First-principles data

Crystal, Symmetry, Theory, Remark, Alloy formation enthalpy from the I-4 parent compounds Al5As4Bi and Al5As4P [meV per atom]
Al10As8BiP, "P-4, no. 81", r²SCAN+rVV10, doubtful: it includes the strain energy of another functional's geometry, 8.865